Calculated properties

HSE06 on r²SCAN geometries run on amorphous In-Zn oxide (In:Zn = 1:1), O atom (bonded to 2 In and 1 Zn; 3.76 Å from the defect) at an O vacancy holding two H (charge +2; as one H on metal and a hydroxyl; the missing O was bonded to 4 In; nearest metals In at 1.9 Å, In at 2.2 Å, In at 2.3 Å, In at 2.3 Å and Zn at 3.5 Å) (remark: such values missed their lab check; a learned potential made the glass) finished: NQCC C_Q for ¹⁷O = -3.26 MHz
transition-state theory with Eckart tunneling on PW6B95-D3(BJ)//ωB97X-D3(BJ) run on gas-phase reaction MoH2Cp2 + Si(OH)4 → MoH2(OSi(OH)3)Cp + CpH, second reactant: a molecular model of a silanol, in a model with no Si-H; surface modeled: silica (remark: not checked against measurements; part of the path wasn't followed, so the barrier may be higher) finished: log₁₀[k_∞(100 °C)/(cm³ molec⁻¹ s⁻¹)] = -37.3, log₁₀[k_∞(200 °C)/(cm³ molec⁻¹ s⁻¹)] = -32.8, log₁₀[k_∞(300 °C)/(cm³ molec⁻¹ s⁻¹)] = -29.8, log₁₀[k_∞(400 °C)/(cm³ molec⁻¹ s⁻¹)] = -27.7
ωB97M-V//r²SCAN+rVV10 run on amorphous SiO2 with 4.1 OH per nm², reaction O-H* + MoO2Cl2 → O-MoO2Cl* + HCl at a full inhibitor layer of dichlorodimethylsilane (bound by SiMe2Cl2 + H* → SiC2H6Cl* + HCl; 2.8 per nm²), less one molecule per cell,, 1.45 nm² cell (remark: not checked against measurements; one patch of a glass that a learned potential made; the slab has a lower form) finished: transition-state energy referenced to the reactants at infinite separation = 0.29 eV, energy barrier with respect to the adsorbed state = 1.01 eV, final-state energy with products adsorbed, relative to reactants at infinite separation = -0.29 eV, overall energy change of reaction from isolated reactants to isolated products = -0.10 eV
HSE06-D3(BJ)//r²SCAN+rVV10 run on fluorinated α-Al2O3(0001) with 15.3 F/nm², reaction Al(acac)2* + F* + Sn(acac)2(g) → Al(acac)3* + SnF(acac)(g) at a top Al atom (originally bonded to 3 O and 3 F), surface unit cell of 1.37 nm² (remark: not checked against measurements; a state may be metastable) finished: energy of reaction for ligand uptake = 0.46 eV
rev-vdW-DF2//r²SCAN+rVV10 run on HfF4(100) plus one HfF4 unit, reaction Hf* + 4 F* + 3 Sn(acac)2(g) → HfF(acac)3(g) + 3 SnF(acac)(g) at the added Hf atom (originally bonded to 6 F), surface unit cell of 1.52 nm² (remark: r2SCAN+rVV10 missed its lab check on which materials etch) finished: overall reaction energy per atom removed = 0.61 eV
r²SCAN + Landauer transport run on the hcp Ru(0001) / Ta-terminated CuAl2-type Ta2Si(110) junction, listed from the bottom up, matched at 13:4 surface cells, strained by up to 1.8%, each crystal's close-packed rows turned from the last one's by 15° (remark: this method missed its lab check on sharp joins of pure metals; an idealized interface; may not be converged; a lower structure may exist) finished: RA = 3.35 fΩ m², average reflection probability R for electrons incident from the lower Ru side = 87.7 %, average reflection probability of electrons arriving from the overlying Ta2Si = 50.3 %, Landauer G/A = 0.2060 ×10¹⁵ S/m²
CCSD(T)//ωB97X-D3(BJ) run on gas-phase dissociation AuMe(PH3) → Au(PH3) + CH3 (remark: not checked against measurements) finished: bond dissociation energy at 0 K = 3.22 eV
B3LYP-D4/C-PCM run on second transition state in the aqueous cleavage of the Si-N bond of Si(NH2)(OH)2-N(SiH3)2 (a cluster model of silicon nitride) by HF with H3O⁺, 3 further explicit waters, etchant at 1 mol/L, its parts already together, associative path; at this point: H transfer finished: Si–N_LG distance (LG: leaving group) = 1.819 angstrom, imag. freq. (abs. value) = 1036 cm⁻¹